Calculated properties

formula, space group, system, method, remark, result
GaInZnO4, R3m, "calcium dopant on a zinc site (CaZn), ordered model, neutral", DFT (r2SCAN), -, Ca off-site displacement Δr 0.02 Å
"(100) crystal plane of beta-phase ZrF4, as a surface", -, "reaction Zr* + 4 F* + 2 C2H6(g) → Zr vacancy + ZrF2(C2H5)2(g) + 2 HF(g) at a top Zr atom (originally bonded to 6 F), 1.54 nm² cell", HSE06-D3(BJ)//r2SCAN+rVV10, r2SCAN+rVV10 missed its lab check on which materials etch, energy of the overall reaction per atom removed 7.89 eV
interstitial H near the a-HfO2/a-Al2O3 interface, -, "1.4 Å into the amorphous Al2O3 from interface 2, bonded to 1 O at charge +1, bonded to 2 Hf at charge -1", HISS, one site in one model; shallow levels aren't counted; its depth differs with its charge, "thermodynamically stable charge state with EF at the valence band maximum of amorphous HfO2 1 e; equilibrium defect charge in the n-type limit, EF = EC of amorphous HfO2 -1 e"
Hacac/Ru(0001) adsorption system, -, Hacac: acetylacetone (enol), detailed balance with unit sticking on rev-vdW-DF2, this method missed its lab check on binding energies, log10 of the desorption rate constant in s⁻¹ at 200 °C 0.7; log10 of the desorption rate constant in s⁻¹ at 300 °C 4.0; log10 of the desorption rate constant in s⁻¹ at 400 °C 6.2
reaction Ir(cod)* → Ir(cyclo[CCH2CH2CHCHCH2CH2CH])* + H* on Ir(111), -, "cod: 1,5-cyclooctadiene", harmonic transition-state theory on RPBE//rev-vdW-DF2, -, "log10 of the rate constant of the forward reaction in s⁻¹ at 200 °C 1.1; log10 of the rate constant of the forward reaction in s⁻¹ at 300 °C 3.0; log10 of the rate constant of the forward reaction in s⁻¹ at 400 °C 4.3; log10(k_rev/s⁻¹) at 300 °C, per site at unit coverages 5.5"
the aqueous oxidation of the Si-Si bond of SiH2(OH)-SiH3 (a cluster model of silicon) by HO2⁻, -, "3 further explicit waters, etchant at 1 mol/L, multistep oxidation", ωB97M-V/C-PCM//B3LYP-D4, this method missed its lab check, Δ‡G at 25 °C (greatest increase from the reactants or any preceding local minimum) 24.5 kJ/mol; lg(k/s⁻¹) per bond from Eyring theory at 25 °C and c(etchant) = 1 mol/L 8.5
metathesis reaction SiHCl3 + Zn(C2H5)2 → SiCl3CH2CH3 + ZnH(C2H5) in the gas phase, -, -, ωB97X-D3(BJ), -, reaction entropy change ΔS at 298 K and a pressure of 1 bar -6.7 J/(mol K); ΔZPE of reaction -2.1 kJ/mol
TiSi, Pnma, "F trapped at a vacancy of Ti, F next to 3 Ti and 3 Si", DFT (r2SCAN), -, lowest of the three local vibrational mode energies of F (host atoms fixed) 29 meV; second-lowest of the three local vibrational mode energies of F (host atoms fixed) 31 meV; highest vibrational mode energy ħω of F (host atoms fixed) 37 meV
the aqueous cleavage of the Si-N bond of Si(NH2)(OH)2-NH2 (a cluster model of silicon nitride) by HF2⁻, -, "3 further explicit waters, etchant at 1 mol/L, associative path", DLPNO-CCSD(T)/CBS//B3LYP-D4 plus ωB97M-V/SMD solvation, this method missed its lab check; the change with temperature is unreliable; ωB97M-V's Si-N barriers are far below those from measured etch rates, lg(k/s⁻¹) per bond from Eyring theory at 80 °C and c(etchant) = 1 mol/L 4.6
fluorine-terminated m-ZrO2(-111) with a F surface density of 18.0 nm⁻², -, "ligand transfer F* + AlCl3 → Cl* + AlFCl2, which hands Cl to a top Zr atom (originally bonded to 5 F and 3 O), 1.33 nm² cell", ωB97M-V//r2SCAN+rVV10, "not checked against measurements; the starting site has a lower form; the surface is metastable, as it has a lower form", "ΔE_ads before reaction (negative if bound) -1.56 eV; reaction energy from the separated reactants to the separated products 0.17 eV; reaction energy before product desorption, relative to the separated reactants -0.84 eV; desorption energy of the gaseous reaction product 1.01 eV"
amorphous SiO2 surface with 4.1 OH groups per nm², -, "band of the O-H stretch of hydrogen-bonded OH bonded to Si (one mode per cell) at the reacting site before the step O-H* + (O)2HfCl2* → (O)3HfCl* + HCl (earlier: HfCl4 binds at O-H and loses Cl as HCl, then the grafted group loses Cl as HCl to another O-H), 1.5 nm² cell", DFT-PBEsol, "not checked against measurements; one small patch, and a learned potential made the glass; rough, from few k-points", in-plane infrared intensity Ix + Iy per cell 1200 km/mol
pair of neutral Ar and Mo atoms in vacuum, -, "lowest electronic state found, spin-unrestricted", scalar-relativistic MP2, unlike r2SCAN's, number of spin-up minus spin-down electrons with the atoms 1.1 Å apart 0.00; number of spin-up minus spin-down electrons with the atoms 1.2 Å apart 0.00
"wz-AlN:Ca,Zr with 8.33% Ca and 8.33% Zr as percentages of all cation sites", -, "(0001) film at -2% biaxial strain, one quasi-random Al40Ca4Zr4N48 cell, single domain", r2SCAN+rVV10, not checked against measurements, "piezoelectric tensor element e33 1.27 C/m2; piezoelectric tensor element e31 -0.74 C/m2; piezoelectric tensor element e15 -0.53 C/m2; clamped-film piezoelectric coefficient e31,f -1.20 C/m2"
gaseous Zr(O)H, -, name: hydridooxozirconium, CCSD(T)//ωB97X-D3(BJ), not checked against measurements, vertical ionisation energy (VIE) 6.97 eV; ionization energy (adiabatic) 6.96 eV
amorphous indium gallium oxide with an atomic In:Ga ratio of 3:1, -, "O atom (of a hydroxyl; neighbours Ga at 2.03 Å (which has 6 O), In at 2.29 Å (6 O), In at 2.32 Å (4 O); H at 0.966 Å; 0.97 Å from the defect) at interstitial H (charge -1; as a hydroxyl; nearest metals In at 2.6 Å, Ga at 2.6 Å, In at 2.8 Å, In at 2.8 Å and In at 3.1 Å)", r2SCAN ΔSCF, "a learned potential made the glass; it may ionize in a larger cell; metals trap two of the electrons, and in HSE06 such forms are almost never as stable as charge +1; includes a lasting rearrangement of the glass; without the cell's charged background, about 0.2 eV higher per unit of positive charge", "O 1s chemical shift in binding energy, referenced to the average of all O sites in the defect-free film 1.19 eV"
"amorphous multicomponent oxide with In, Ga and Zn cations in a mole ratio of 3:2:1", -, "O atom (bonded to 3 In; 1.65 Å from the defect) at an O vacancy holding two H (charge +2; as one H on metal and a hydroxyl; the missing O was bonded to 2 In, 1 Ga and 1 Zn; nearest metals Ga at 1.9 Å, Zn at 2.4 Å, In at 2.7 Å, In at 3.0 Å and In at 3.7 Å)", LAK on r2SCAN geometries, such values missed their lab check; a learned potential made the glass, ¹⁷O QCC (C_Q) 2.90 MHz
Mo3Al8, C2/m, "chemical (antisite) disorder, long-range order parameter 0.75, where 1 is ordered and 0 random", r2SCAN on PBEsol geometries, "a cell changed shape, which a film might not allow", approximate relative contribution of aluminum to the PDOS at EF 13 %; approximate relative contribution of molybdenum to the PDOS at EF 87 %
bixbyite In2O3, Ia-3, "carbon–hydrogen defect pair (C(O)–H(i)), charge +1, C1 symmetry, atom: the defect's H, with 1 C and 1 In as neighbours", DFT (r2SCAN), -, on-site IFC along the stiffest principal axis (rest of the lattice fixed) 28.1 eV/Å²; intermediate principal value of the onsite force-constant tensor Φii (all other atoms clamped) 5.09 eV/Å²; lowest eigenvalue of the single-atom Hessian (all other atoms frozen) 2.95 eV/Å²; harmonic ZPE(H) − ZPE(D) 84 meV
bare Mo(110), -, "reaction [C5H7O2]* + Mo(NMe2)4 → NMe2* + [C5H7O2]Mo(NMe2)3* (Mo(NMe2)4 = tetrakis(dimethylamido)molybdenum) at a full inhibitor layer of acetylacetone (enol) (bound by Hacac → C5H7O2* + ½ H2; 3.3 per nm²), 1.54 nm² cell, gas at 10 Pa", transition-state theory on rev-vdW-DF2//r2SCAN+rVV10, "not checked against measurements; from a constrained structure, not a true saddle; with estimated vibrations", "log10 of the first-order rate constant for reaction of the adsorbed species, in s⁻¹, at 250 °C -34.8"
OH-terminated amorphous HfO2 (6.7 OH nm⁻²), -, "tetrakis(dimethylamido)hafnium adsorbed on a full inhibitor layer of 2,2,6,6-tetramethyl-3,5-heptanedione (enol) (bound by Hthd + OH* → C11H19O2* + H2O; 1.7 per nm²), 1.19 nm² cell", transition-state theory on optB88-vdW//r2SCAN+rVV10, not checked against measurements; one patch of a glass that a learned potential made; with estimated vibrations, log10 of the molecular desorption rate constant in s⁻¹ at 150 °C 9.5; log10 of the molecular desorption rate constant in s⁻¹ at 250 °C 11.4; log10 of the molecular desorption rate constant in s⁻¹ at 350 °C 12.6
"amorphous multicomponent oxide with In, Ga and Zn cations in a mole ratio of 3:1:2", -, "O atom (bonded to 1 In, 1 Ga and 1 Zn; 3.92 Å from the defect) at an O vacancy holding one H (charge +1; as H on metal; the missing O was bonded to 3 In and 1 Zn; nearest metals Zn at 2.0 Å, In at 2.2 Å, In at 2.5 Å, In at 2.5 Å and In at 3.6 Å)", DFT (r2SCAN), such values missed their lab check; a learned potential made the glass, ¹⁷O QCC (C_Q) 5.49 MHz; asymmetry ηQ of the quadrupole coupling tensor 0.25
amorphous HfO2 between Ru(0001) electrodes, -, Hf atom (bonded to 5 O at 2.02 to 2.11 Å and 1 Ru at 2.82 Å; 2.7 Å into the amorphous HfO2 from the electrode's outer plane) in a stack, r2SCAN ΔSCF, "atoms' shifts narrowly missed their lab check; one small model of the interface; the stack has a lower, rebuilt form; the oxide's binding energies are probably too high", offset of the solid's Fermi-referenced Hf 4f binding energy from the vacuum-referenced Hf 4f ionization energy of gaseous HfF4 -9.44 eV
"Si(SiH3)3-H + H3PO4 (Si-H cleavage in water, Si cluster model)", -, "3 further explicit waters, etchant at 1 mol/L, direct path with no adduct", ωB97M-V/C-PCM//B3LYP-D4, this method missed its lab check; the change with temperature is unreliable, lg(k/s⁻¹) per bond from Eyring theory at 80 °C and c(etchant) = 1 mol/L -8.2; lg(k/s⁻¹) per bond from Eyring theory at 160 °C and c(etchant) = 1 mol/L -5.9
isolated slab with 8 metal-atom layers built from bulk ferroelectric Pca21 Hf0.5Zr0.5O2 in the (011) orientation, -, "polar axis c, Hf and Zr in alternate planes, with 1 × (O²⁻ added on the positive face and O²⁻ taken off on the negative face) per 37 Å² cell", r2SCAN+rVV10, not checked against measurements; includes the effect of the field from its faces' net charge; it may have no barrier to the lower form; only metastable, "surface excess energy per unit area relative to the parent crystal, averaged over both sides 2.028 J/m2; relative energy ΔE referenced to monoclinic P21/c bulk 631.8 meV per cation; excess energy over the most stable geometry identified for the same slab 54 meV per cation"
wurtzite GaN, P63mc, "interstitial Mo, net spin 2 μB at charge +4 and 3 μB at charge +3, in a metastable form at charge +4", DD-r2SCAN, such values missed their lab check, "reorganisation energy λ for q = +4, starting at the q = +3 equilibrium geometry 0.75 eV; Huang–Rhys factor S for relaxation in charge state +4 from the geometry of charge state +3 21; ħΩ (charge +4, +4/+3 configuration coordinate) 31 meV; reorganisation energy λ for q = +3, starting at the q = +4 equilibrium geometry 0.90 eV; Huang–Rhys factor S for relaxation in charge state +3 from the geometry of charge state +4 25; ħΩ (charge +3, +4/+3 configuration coordinate) 32 meV"
gaseous MoOCl(OiPr), -, name: chloro(isopropoxo)oxomolybdenum, PBE0-D3(BJ)//ωB97X-D3(BJ), not checked against measurements, vertical ionisation energy (VIE) 8.39 eV; ionization energy (adiabatic) 7.95 eV; EA_vert 1.22 eV; electron affinity (adiabatic) 1.38 eV; anion VDE 1.53 eV
reaction [In(H3SiO4)(H2O)5]²⁺ + H3SiO4⁻ ⇌ [In(H3SiO4)2(H2O)4]⁺ + H2O in aqueous solution, -, "ligand, in any protonation state: silicate", LC-ωPBE-D3(BJ)/SMD//B3LYP-D4 with no outer waters, the same calculation in ωB97M-V/SMD missed its lab check; the method's mean absolute error on like measurements is 8.8 log units, log10 of the stability constant at 25 °C 14.9
(110)-oriented silicon in which every top surface atom carries one H atom, -, "etch step (*Si)(*SiH)2SiH + H2(g) → (*Si)(*SiH)SiH2 + *SiH2 (H2 breaking the Si-Si chain bond), 1.25 nm² cell", HSE06-D3(BJ)//r2SCAN+rVV10 with a ωB97M-V cluster correction, not checked against measurements, ΔE_ads prior to reaction (< 0 when bound) -0.04 eV; ΔE (separated reactants → product) 0.65 eV
gas-phase ion-pair formation e⁻ + BH(NMe3) → BH⁻ + NMe3⁺ + e⁻, -, -, r2SCAN-D4//ωB97X-D3(BJ), not checked against measurements; a ground state's spin is unsure, 0 K thermochemical limit for the reaction 8.21 eV
"missing O atom with 2 H atoms added, near the boundary of amorphous Al2O3 on amorphous InGaZnO4", -, 0.4 Å into the amorphous Al2O3 from interface 2, TASK, one site in one model; shallow levels aren't counted; the passivant doesn't stay bonded at the defect; includes a wider rearrangement of the stack, "thermodynamically stable charge state with EF at the valence band maximum of amorphous InGaZnO4 4 e; equilibrium defect charge in the n-type limit, EF = EC of amorphous InGaZnO4 2 e"
NiAl3, Pnma, carbon interstitial (C(i)), LAK + defect scattering theory, not checked against measurements, "average residual resistivity per at.% over crystal directions, dilute limit 36.7 μΩ cm per at.%"
one Ne atom on free-standing graphene with a six-atom hole (one ring) whose 6 rim atoms each carry one H, -, -, transition-state theory on rev-vdW-DF2 on r2SCAN+rVV10 geometries, "not checked against measurements; rough, by a factor of ten or more; no tunnelling", "per-pore rate of crossing the membrane barrier as log₁₀(r/s⁻¹), from the free gas at 25 °C and 1 bar -8.1; per-pore rate of crossing the membrane barrier as log₁₀(r/s⁻¹), from the free gas at 400 °C and 1 bar 0.0"